Computed values

1. bare Pt(111), O atom (bonded to 3 Pt of the surface) of the adsorbed product of the step OMe* → O* + CH3* (earlier: OMe is adsorbed alone), coverage 0.94 per nm²: r2SCAN+rVV10 (remark: the program warned about the relaxation's electronic state; the product may have lower forms) smallest r(O–Pt) to a substrate atom 2.00 angstrom, maximum O–Pt bond distance to the substrate 2.07 angstrom, z − z(top heavy atom of the adsorbate-free surface) 1.1 angstrom